## Zr2TaFe, (110) slab, approx. thickness 9 Å, Mn instead of the outermost Fe
GGA-PBEsol results
vacuum work function: 4.1 eV

## BaPd4B (Pnma), neutral vacant Ba site (VBa), 24 atoms per supercell
r²SCAN results
D(E) averaged from about 0.4 eV below to about 0.4 eV above EF: 0.288 states/eV per atom